Computed values

Task: estimate the r2SCAN, of the electrons alone result for NaZr$_{2}$N$_{3}$ (C2/m, #12).
Answer: refractive index 2.995 and birefringence δ 0.102

Q: What does PBEsol, of the electrons alone give for CuPaCl$_{6}$ (R$\bar{3}$, #148)?
A: The refractive index is 2.382 and the birefringence δ is 0.102.

Q: What does PBE, of the electrons alone give for LaSBr (Pmn21)?
A: The refractive index is 2.284 and the birefringence δ is 0.140.

Q: What does r2SCAN, of the electrons alone, at long wavelengths give for ordered In$_{0.5}$Ga$_{1.5}$Se$_{3}$ (P1, #1)?
A: The refractive index is 2.621 and the birefringence δ is 0.086.